| crystal | system | theory | remark | log10 of the uptake rate ratio, CoSi$_{2}$(111) versus HfO$_{2}$, 150 °C | log10 of the uptake rate ratio, CoSi$_{2}$(111) versus HfO$_{2}$, 250 °C | log10 of the uptake rate ratio, CoSi$_{2}$(111) versus HfO$_{2}$, 350 °C |
|---|---|---|---|---|---|---|
| bare CoSi2(111), ending in a Si-Co-Si trilayer versus amorphous HfO2 with 6.7 OH per nm² | initial uptake of tetrakis(dimethylamido)hafnium with no inhibitor, p$_{precursor}$ = 10 Pa | transition-state theory on r2SCAN+rVV10 (no better than guessing on published processes) | this method missed its lab check on sticking probabilities; first steps on ideal surfaces, not a film's selectivity; one patch of a glass that a learned potential made; this approach missed its lab check on selectivity; uptake on CoSi2(111) may be too high | 0.0 | 0.0 | 0.0 |